First-principles data

At the r2SCANh level, BaCu2S4Sn [P3121] shows a formation energy of -1.01 eV/atom.
At the DFT (r2SCAN) level, CaHf4N6 [Cmcm] shows a formation energy of -1.87 eV/atom.